Computed values

| crystal | case | theory | remark | Ge 3d5/2 XPS peak position on a binding-energy scale zeroed at the adsorbate-free surface's vacuum level and calibrated with one measured line [eV] | Ge 3d5/2 relative binding energy (substrate line set to zero) [eV] | Ge 3d5/2 initial-state shift vs. the substrate line [eV] | final-state term of ΔEB(Ge 3d5/2) relative to the substrate peak [eV] |
|---|---|---|---|---|---|---|---|
| Si0.5Ge0.5(100), with OH on each dimer's Si and H on its Ge, on alternate sides of the row | surface Ge atom (bonded to H and 2 Ge, and to C of the adsorbate; 1.4 Å below the adsorbate-free surface's top heavy atom) beside reacted acetic acid (inserted into a surface Ge-Si bond), coverage 0.82 per nm² | r²SCAN ΔSCF on r²SCAN+rVV10 geometries | one random arrangement of the alloy; a 3p hole stands in for the 3d one; other products may be lower | 33.86 | 0.54 | 0.22 | 0.32 |